Simulation summary

tetragonal lead titanate, Co incorporated on the Ti sublattice
functional: HSE
remark: this charge state isn't settled
shortest Co–O separation, defect charge +3: 1.78 Å
displacement of Co from the lattice site in charge state +3: 0.16 Å